Computed values

At the r2SCAN level, the (1 3 0) facet of La-Pd-Al compound La3Pd3Al [Cmcm] shows a surface energy γ of 1.0 J/m^2.